Simulation summary

With rev-vdW-DF2, we obtain for the band of the antisymmetric C-H stretch of CH2 bonded to C and N (mixed with the antisymmetric C-H stretch of CH3 bonded to N; the higher in wavenumber of 2 such; one mode per cell) at the reacting site after the step O-H* + Hf(NEtMe)4 → O-Hf(NEtMe)3* + HNEtMe on (2×1)-reconstructed Si(100) surface with each dimer capped by one OH and one H and all OH on the same side of the row (1.2 nm² per periodic cell) (remark: not checked against measurements; the product may have lower forms) an out-of-plane IR intensity per cell of 4.3 km/mol.
With rev-vdW-DF2, we obtain for the band of the skeletal bend at C bonded to Mo and O (mixed with the skeletal bend at Mo bonded to five C and O; the 3rd highest in wavenumber of 4 such; one mode per cell) at the reacting site after the step Mo(CO)6 → Mo(CO)5* + CO on α-cristobalite SiO<sub>2</sub>(101) with a single-silanol density of 4.9 nm⁻² (1.6 nm² per periodic cell) (remark: not checked against measurements; the product may have lower forms) an out-of-plane IR intensity per cell of 0.5 km/mol.